NbAlBi (Cc) by DFT (LDA) => N(E) within ~0.4 eV of EF 0.607 states/eV per atom
Ta3Nb2VN6 (P3), +1.2% biaxial strain in the (0001) plane by DFT (r2SCAN) => N(E) within ~0.4 eV of EF 0.139 states/eV per atom, total energy per atom referenced to zero strain 6.664 meV/atom, avg. in-plane stress (+ = tension) 7.902 GPa
WHfMo2S8 (P-6m2) by DFT (LDA) => N(E) within ~0.4 eV of EF 0.116 states/eV per atom
Mo3VS2Te6 (Pmm2), +3% biaxial strain in the (010) plane by DFT (LDA) => N(E) within ~0.4 eV of EF 0.410 states/eV per atom, total energy per atom referenced to zero strain 19.89 meV/atom, avg. in-plane stress (+ = tension) 4.468 GPa
HfZr2NbO8 (P-4m2) by revTPSS (remark: doubtful) => N(E) within ~0.4 eV of EF 0.249 states/eV per atom
MoW2S9 (Cmmm), at 3 GPa by GFN1-xTB (tight binding) => N(E) within ~0.4 eV of EF 0.305 states/eV per atom
TiTaWN3 (Pm) by DFT (LDA) => N(E) within ~0.4 eV of EF 0.216 states/eV per atom
LiCu3In2 (P-6m2) by DFT-PBE => N(E) within ~0.4 eV of EF 0.371 states/eV per atom, ΔE relative to the P-3m1 configuration -7.667 meV/atom
NbZrSn2O8 (P-4m2), on the lattice of NbZrTi2O8 by DFT-PBEsol (remark: doubtful) => N(E) within ~0.4 eV of EF 0.239 states/eV per atom
LaYN2 (P4/mmm) by WC => N(E) within ~0.4 eV of EF 0.133 states/eV per atom, ΔE relative to the C2/m configuration 37.76 meV/atom
Ge2Sb4Se3Te5 (R3m) by r²SCAN+rVV10 => N(E) within ~0.4 eV of EF 0.316 states/eV per atom
FeNiO2 (C2/m), -1% uniaxial strain along [010] by DFT (LDA) (remark: doubtful: the average over energy may be far from the value at the Fermi level itself, and can even change the other way) => N(E) within ~0.4 eV of EF 0.790 states/eV per atom
Ti3MoSi2C6 (C2), +1% biaxial strain in the (001) plane by DFT (r2SCAN) => N(E) within ~0.4 eV of EF 0.442 states/eV per atom, total energy per atom referenced to zero strain 1.728 meV/atom, avg. in-plane stress (+ = tension) 2.205 GPa
MoNbTi2O8 (C2/m), at 8 GPa by DFT-PBEsol => N(E) within ~0.4 eV of EF 0.443 states/eV per atom, DOS spin polarization near EF 16.34 %, highest spin moment of any atom 0.502 Bohr magnetons
CoZnO2 (Cm), -3% biaxial strain in the (001) plane, other dimensions held by BLYP => N(E) within ~0.4 eV of EF 0.381 states/eV per atom, DOS spin polarization near EF -93.00 %, highest spin moment of any atom 2.549 Bohr magnetons, total energy per atom referenced to zero strain 20.36 meV/atom, avg. in-plane stress (+ = tension) -9.142 GPa
Os3NiSb3As5 (Pm) by rev-vdW-DF2 (remark: doubtful) => N(E) within ~0.4 eV of EF 0.277 states/eV per atom